Simulation summary

Formula, System, Functional, Remark, Result
splitting of surface-bound SiH₃Cl into adsorbed SiH₂Cl and one hydrogen adatom on the silicon-terminated (111) face of CoSi₂ precovered with 5.4 cobalt atoms per square nanometer, cell cross-section 1.12 nm^2, harmonic transition-state theory on optB88-vdW//rev-vdW-DF2, the same calculation in rev-vdW-DF2 missed its lab check on clean surfaces' barriers; DFT didn't follow the whole path, "log10 of the reverse rate coefficient in s⁻¹ per surface site at 300 °C, for unit coverages of the reacting species 11.8; common logarithm of the reaction probability per molecule striking the surface from the gas at 300 °C 0.0"
the reaction Rh(CH2CHCH2)2(CH2CHCH)* → Rh(CH2CHCH2)2* + CH2CHCH* on Rh(100), -, harmonic transition-state theory on RPBE//rev-vdW-DF2, the path may not begin at the reactant's pose, "log10 of the reverse rate coefficient in s⁻¹ per surface site at 300 °C, for unit coverages of the reacting species 7.5"